Task: estimate the B2GP-PLYP-D3(BJ)//ωB97X-D3(BJ) result for the gas-phase dissociative ionization e⁻ + Ta(NtBu)(NMe2)3 → Ta(NMe2)3⁺ + NtBu + 2 e⁻ (remark: not checked against measurements).
Answer: thermochemical threshold at 0 K 11.30 eV

Task: estimate the CCSD(T)//ωB97X-D3(BJ) result for ion-pair production in the gas phase (e + SnF₂(OH)₂ → SnF(OH)₂⁺ + F⁻ + e) (remark: not checked against measurements).
Answer: thermochemical threshold at 0 K 10.15 eV

Task: estimate the CCSD(T)//ωB97X-D3(BJ) result for the gas-phase dissociative ionization e⁻ + Mg(iPr)Cl → MgCl + iPr⁺ + 2 e⁻ (remark: not checked against measurements).
Answer: thermochemical threshold at 0 K 9.65 eV

Task: estimate the ωB97M-V//ωB97X-D3(BJ) result for electron-attachment-induced dissociation of gaseous LaF into La⁻ and a neutral fluorine atom (remark: not checked against measurements; spin-contaminated; an atom's spin-orbit lowering may be too small).
Answer: thermochemical threshold at 0 K 6.45 eV

Q: What does B2GP-PLYP-D3(BJ)//ωB97X-D3(BJ) give for the gas-phase ion-pair formation e⁻ + BiF2 → BiF⁺ + F⁻ + e⁻ (remark: not checked against measurements)?
A: The thermochemical threshold at 0 K is 8.76 eV.

Q: What does PBE0-D3(BJ)//ωB97X-D3(BJ) give for the gas-phase dissociative electron attachment e⁻ + AlH2(NHMe) → AlH(NHMe) + H⁻ (remark: not checked against measurements)?
A: The thermochemical threshold at 0 K is 2.85 eV.

Q: What does ωB97M-V//ωB97X-D3(BJ) give for the gas-phase dissociative ionization e⁻ + Et2O → CH3CH2OCH2CH2⁺ (rearranged) + H + 2 e⁻ (parent molecule: diethyl ether)?
A: The thermochemical threshold at 0 K is 10.05 eV.

Q: What does PBE0-D3(BJ)//ωB97X-D3(BJ) give for the gas-phase dissociative electron attachment e⁻ + GeCl3(StBu) → GeCl2(StBu) + Cl⁻ (remark: not checked against measurements)?
A: The thermochemical threshold at 0 K is 0.19 eV.

Task: estimate the CCSD(T)//ωB97X-D3(BJ) result for the gas-phase dissociative electron attachment e⁻ + MgH(NHMe) → MgH + NHMe⁻ (remark: not checked against measurements).
Answer: thermochemical threshold at 0 K 2.84 eV

Q: What does CCSD(T)//ωB97X-D3(BJ) give for ion-pair production in the gas phase (e + GaOF → GaO⁺ + F⁻ + e) (remark: not checked against measurements)?
A: The thermochemical threshold at 0 K is 11.45 eV.

Q: What does B2GP-PLYP-D3(BJ)//ωB97X-D3(BJ) give for electron-impact production of F⁺ from gaseous SeF with neutral Se and 2 free electrons in the final state (remark: not checked against measurements)?
A: The thermochemical threshold at 0 K is 20.71 eV.

Task: estimate the B2GP-PLYP-D3(BJ)//ωB97X-D3(BJ) result for the dissociative attachment process e + InBrI → Br + InI⁻ in the gas phase (remark: not checked against measurements).
Answer: thermochemical threshold at 0 K 0.87 eV